PBEsol run on Hf2TiVSi8 (Cm) finished: mean separation ⟨d⟩ between hafnium and its 10 closest neighbors = 2.718 Å
LAK run on rhombohedral cadmium metagermanate(11-20) (R-3c), 10.6 Å film (remark: doubtful: the cells may differ in a second way, such as a distortion that only some of them made, so their differences needn't come from the stated change) finished: electron affinity χ = 4.7 eV
MACE-MPA-0+D3(BJ) (machine-learned potential) run on In4Te2SeS (Cm) finished: average volume per atom = 32 Å3/atom
PBE0@PBE run on NaInTe2 (I4/mcm), (101) surface, 5.4 Å film finished: theoretical lowest direct bandgap = 2.804 eV